r2SCAN+D3(BJ) run on Cu2SbNS8 in No. 5 finished: volume = 23.2 Å³ per atom
optB86b-vdW run on Fe3PdB2 in No. 42 finished: magnetic moment = 1.08 μB per atom
PBEsol+D3(BJ) run on B3N2P in No. 119 (remark: doubtful: it includes the strain energy of another functional's geometry) finished: formation energy = -0.64 eV per atom
r2SCAN run on ordered Hf1.5Ti0.5CSi in No. 156 finished: resistivity from phonons at 300 K (in the basal plane) = 27.37 μΩ cm, resistivity from phonons at 300 K (along c) = 33.19 μΩ cm, electron-phonon coupling constant λ = 0.583, electrons' mean free path at 300 K = 5.311 nm
M05-2X run on MoTlOCl4 in No. 5 finished: theoretical band gap = 4.67 eV
PBEsol run on CaRuCoSi2 in No. 119 finished: resistivity times mean free path, ρλ (in the basal plane) = 14.93 10⁻¹⁶ Ω m², resistivity times mean free path, ρλ (along c) = 10.79 10⁻¹⁶ Ω m², Poisson's ratio (Hill average) = 0.257, longitudinal speed of sound in a polycrystal = 6.410 km/s, transverse speed of sound in a polycrystal = 3.667 km/s, elastic Debye temperature = 485.2 K
GFN1-xTB (tight binding) run on GaAl3PAs3 in Pmm2 finished: volume = 22.0 Å³ per atom
PET-OMat-S (machine-learned potential) run on ScNi4Ag in F-43m finished: volume = 13.2 Å³ per atom